{"compound": "SrPrCoO4", "space_group": "#107", "method": "Boltzmann equation in r2SCAN+U", "relative contribution of phonon coherences to the lattice thermal conductivity at room temperature (BTE, r2SCAN+U) [%]": 3.89, "lattice thermal conductivity anisotropy κ_max/κ_min at room temperature (r2SCAN+U, BTE)": 1.09, "lowest directional κL at room temperature (r2SCAN+U, phonon BTE) [W/m-K]": 7.44, "average phonon linewidth-to-frequency ratio at room temperature from the Boltzmann transport equation with r2SCAN+U [%]": 2.14, "average lattice thermal conductivity at room temperature (r2SCAN+U) [W/m-K]": 7.90}
{"compound": "Cu2CoO4", "space_group": "#227", "method": "Boltzmann equation in r2SCAN+U", "relative contribution of phonon coherences to the lattice thermal conductivity at room temperature (BTE, r2SCAN+U) [%]": 1.66, "average phonon linewidth-to-frequency ratio at room temperature from the Boltzmann transport equation with r2SCAN+U [%]": 0.65}
{"compound": "perovskite CaMnO3", "space_group": "#62", "method": "Boltzmann equation in r2SCAN+U", "relative contribution of phonon coherences to the lattice thermal conductivity at room temperature (BTE, r2SCAN+U) [%]": 7.58, "average phonon linewidth-to-frequency ratio at room temperature from the Boltzmann transport equation with r2SCAN+U [%]": 1.63}
{"compound": "ZnTiV(PO4)3", "space_group": "#161", "method": "Boltzmann equation in r2SCAN+U", "relative contribution of phonon coherences to the lattice thermal conductivity at room temperature (BTE, r2SCAN+U) [%]": 44.97, "mean phonon Γ/ω (r2SCAN+U, 300 K) [%]": 4.0}
{"compound": "Mn3O2F4", "space_group": "#136", "method": "Boltzmann equation in r2SCAN+U", "relative contribution of phonon coherences to the lattice thermal conductivity at room temperature (BTE, r2SCAN+U) [%]": 6.85, "mean phonon Γ/ω (r2SCAN+U, 300 K) [%]": 1.9}
{"compound": "Na2Mg5Si4O14", "space_group": "P-1", "method": "Boltzmann equation in r2SCAN+U", "relative contribution of phonon coherences to the lattice thermal conductivity at room temperature (BTE, r2SCAN+U) [%]": 23.64, "lattice thermal conductivity anisotropy κ_max/κ_min at room temperature (r2SCAN+U)": 2.02, "smallest eigenvalue of the κ_lat tensor (r2SCAN+U, T = 300 K) [W/m-K]": 2.03, "mean phonon Γ/ω (r2SCAN+U, 300 K) [%]": 2.9, "orientation-averaged phonon thermal conductivity at room temperature from r²SCAN+U Boltzmann transport calculations [W/m-K]": 3.31}
{"compound": "Mg2MoO4", "space_group": "P4122", "method": "Boltzmann equation in r2SCAN+U", "relative contribution of phonon coherences to the lattice thermal conductivity at room temperature (BTE, r2SCAN+U) [%]": 4.00, "average phonon linewidth-to-frequency ratio at room temperature from the Boltzmann transport equation with r2SCAN+U [%]": 0.90}
{"compound": "MgMn(CO3)2", "space_group": "R-3", "method": "Boltzmann equation in r2SCAN+U", "relative contribution of phonon coherences to the lattice thermal conductivity at room temperature (BTE, r2SCAN+U) [%]": 3.72, "mean phonon Γ/ω (r2SCAN+U, 300 K) [%]": 1.4}